Calculated properties

amorphous In-Zn oxide (In:Zn = 1:5), O atom (bonded to 1 In and 3 Zn; 3.46 Å from the defect) at interstitial H (charge +1; as a hydroxyl; nearest metals Zn at 2.5 Å, Zn at 2.5 Å, Zn at 2.6 Å, Zn at 2.7 Å and Zn at 2.8 Å) / r2SCAN (remark: such values missed their lab check; a learned potential made the glass; includes a lasting rearrangement of the glass) / ¹⁷O C_Q 4.18 MHz / EFG tensor asymmetry 0.55